Calculated properties

According to rev-vdW-DF2, monoclinic VFe2Se4 (C2/m, monoclinic) has a DOS near EF (about ±0.2 eV) of 0.755 states/eV per atom, a spin polarization ratio near the Fermi energy of -11.55 % and a largest atomic spin magnetic moment of 2.305 μB. At the DFT-LDA level, the (100) surface of Mo2Ga5 (P4/mbm) (9.1 Å film) shows a DOS near EF (about ±0.2 eV) of 0.521 states/eV per atom.